Computed values

Calculations on CoAgCu2Al6 (space group P3m1) with r2SCAN meta-GGA yield an electronic density of states near the Fermi level (within about 0.4 eV) of 0.206 states/eV per atom. With r2SCAN meta-GGA, we obtain for Li7Mg (space group P-6m2) an electronic density of states near the Fermi level (within about 0.4 eV) of 0.417 states/eV per atom. With BLYP, we obtain for Pd3Cu3In2 (space group Pmm2) an electronic density of states near the Fermi level (within about 0.4 eV) of 0.325 states/eV per atom. Calculations on an As-on-Se substitution (As(Se)) in PtSe (space group P4_2/mmc) (1 of 16 replaced) with r2SCAN meta-GGA yield an electronic density of states near the Fermi level (within about 0.4 eV) of 0.393 states/eV per atom.